DFT results

Sc2Rh4Ni2BC (P4/mmm), 1 + 1 superlattice
functional: SevenNet-0 (machine-learned potential)
elastic stiffness c44: 17.33 GPa
VRH Poisson's ratio: 0.408
aggregate compressional wave velocity V<sub>P</sub>: 5.417 km s⁻¹
transverse sound velocity v<sub>t</sub> of the polycrystalline aggregate: 2.133 km s⁻¹
θ<sub>D</sub> from elastic constants: 302.5 K

L12 Ni<sub>3</sub>Ge (Pm-3m, No. 221)
functional: PBEsol
electronic density of states near the Fermi level (within about 0.4 eV): 0.677 states/eV per atom

Cd2Mg4S2Te3Se (Cm)
functional: PBEsol
mean atomic volume: 28.7 Å³/atom

Nb<sub>4</sub>Ru<sub>2</sub>Co<sub>3</sub>Pt<sub>3</sub> intermetallic (R-3m, No. 166), 2/2 superlattice
functional: PBEsol
total magnetic moment per atom: 0.09 μB per atom

NaAgCdSeS (P3m1), 3 + 3 superlattice
functional: AM05
formation enthalpy: -0.60 eV per atom

Zn<sub>2</sub>SeS (P4/nmm, No. 129), 4/4 superlattice
functional: v2-sregTM
electronic density of states near the Fermi level (within about 0.4 eV): 0.218 states/eV per atom

HfZrNb4N2 (P4mm), 1 + 1 superlattice
functional: r2SCAN
formation enthalpy: -0.91 eV per atom

TiNbCoNiCu<sub>2</sub> (P3m1, No. 156), 1/1 superlattice
functional: r2SCAN
mean atomic volume: 12.8 Å³/atom

indium gallium bismuth arsenide InGaBiAs (Pmm2, No. 25), 1/1 superlattice
functional: r2SCAN
average distance d<sub>avg</sub> from Ga to the 4 nearest atoms: 2.633 Å

NiSiGe (P4/mmm), 2 + 2 superlattice
functional: r2SCAN
mass density: 6.227 g/cm^3
mean NN distance: 2.374 Å
cell parameter a: 3.898 Å
c: 11.19 Å
average distance d<sub>avg</sub> from Si to the 4 nearest atoms: 2.330 Å
average distance d<sub>avg</sub> from Ge to the 4 nearest atoms: 2.472 Å

Mg<sub>4</sub>Ta<sub>2</sub>Pd<sub>3</sub>Pt<sub>3</sub> intermetallic (Pmma, No. 51), 2/2 superlattice
functional: PET-MAD-S 1.6 (machine-learned potential)
bulk modulus K: 122 GPa

Ag<sub>2</sub>BrI, 2D form
functional: r2SCAN+D3(BJ)
formation enthalpy: -0.41 eV per atom